DFT results

Q: What does SevenNet-l3i5 (machine-learned potential) give for CsAgO2 (Cmcm)?
A: The formation energy from the elements is -0.7 eV per atom.

Task: estimate the PET-OMat-S (machine-learned potential) result for Hf3Fe2Ni intermetallic (I4/mmm, no. 139) (ordered I4/mmm structure with 67% unlike-atom pairs).
Answer: formation energy from the elements -0.4 eV per atom

Task: estimate the PET-OMat-S (machine-learned potential) result for the hafnium tantalum germanide Hf2TaGe2 (P4/mbm, no. 127).
Answer: formation energy from the elements -0.6 eV per atom

Q: What does HSE06 hybrid DFT give for the platinum tin phosphide Pt5SnP (P4/mmm, no. 123) (remark: doubtful: it includes the strain energy of another functional's geometry)?
A: The formation energy from the elements is -0.6 eV per atom.

Q: What does DFT (PBEsol) give for Mo4Ir2PtAg intermetallic (Pmm2, no. 25)?
A: The formation energy from the elements is -0.1 eV per atom.

Q: What does DFT-LDA give for Y2Ag2Cd3 (C2/m) (remark: doubtful: it includes the strain energy of another functional's geometry)?
A: The formation energy from the elements is -0.3 eV per atom.

Task: estimate the DFT (PBEsol) result for KNa2Bi intermetallic (Pmmn, no. 59).
Answer: formation energy from the elements -0.4 eV per atom

Task: estimate the HSE06 hybrid DFT result for Nb2Si2CGe3 (Cmm2, no. 35) (remark: doubtful: it includes the strain energy of another functional's geometry).
Answer: formation energy from the elements 0.3 eV per atom

Task: estimate the SevenNet-0 (machine-learned potential) result for Cs2AuBi intermetallic (Cmcm, no. 63).
Answer: formation energy from the elements -0.5 eV per atom

Task: estimate the r2SCAN meta-GGA result for Sc4RhCu2In intermetallic (R-3m, no. 166).
Answer: formation energy from the elements -0.5 eV per atom

Task: estimate the DFT (PBEsol) result for Hf2CrNi intermetallic (P4/mmm, no. 123).
Answer: formation energy from the elements -0.2 eV per atom

Q: What does r²SCAN+rVV10 give for In2Ga2Bi2AsSb (C2) (remark: doubtful: it includes the strain energy of another functional's geometry)?
A: The formation energy from the elements is -0.1 eV per atom.

Task: estimate the optB88-vdW result for the platinum selenide Pt2Se3 (R-3m, no. 166) (remark: doubtful: it includes the strain energy of another functional's geometry).
Answer: formation energy from the elements -0.2 eV per atom

Q: What does r2SCAN meta-GGA give for SrMg5Bi4 intermetallic (P-3m1, no. 164)?
A: The formation energy from the elements is -0.5 eV per atom.

Task: estimate the BEEF-vdW result for TiNi2Zn intermetallic (P4/mmm, no. 123).
Answer: formation energy from the elements -0.3 eV per atom

Task: estimate the HSE06 hybrid DFT result for Ti5Mo intermetallic (P6/mmm, no. 191) (remark: doubtful: it includes the strain energy of another functional's geometry).
Answer: formation energy from the elements 0.1 eV per atom

Task: estimate the DFT-LDA result for RhPd4Zn5 intermetallic (P4/mmm, no. 123) (remark: doubtful: it includes the strain energy of another functional's geometry).
Answer: formation energy from the elements -0.5 eV per atom

Task: estimate the r2SCAN meta-GGA result for Pt2NiIrAl6 intermetallic (P3m1, no. 156).
Answer: formation energy from the elements -0.9 eV per atom

Task: estimate the RPA@r²SCAN result for the titanium vanadium indium carbide TiV3In2C2 (P3m1, no. 156).
Answer: formation energy from the elements -0.5 eV per atom

Task: estimate the r²SCAN+D4 result for C10H2F4O2Te (P-1) (remark: doubtful: it includes the strain energy of another functional's geometry).
Answer: formation energy from the elements -0.4 eV per atom

Q: What does r2SCAN meta-GGA give for the hafnium zirconium selenide Hf5ZrSe3 (R3, no. 146)?
A: The formation energy from the elements is -0.9 eV per atom.

Q: What does PET-OMat-S (machine-learned potential) give for MnFe3 intermetallic (P2/m, no. 10)?
A: The formation energy from the elements is 0.1 eV per atom.

Q: What does TM give for VNi3Si2 (P-6m2) (remark: doubtful: it includes the strain energy of another functional's geometry)?
A: The formation energy from the elements is -0.4 eV per atom.

Q: What does PET-OMat-S (machine-learned potential) give for CrRuPd6 (P4/mmm)?
A: The formation energy from the elements is 0.1 eV per atom.